Simulation summary

According to r2SCAN+U, LaMnFeO₆ (#149) has a volume per atom of 12.2 Å³ per atom.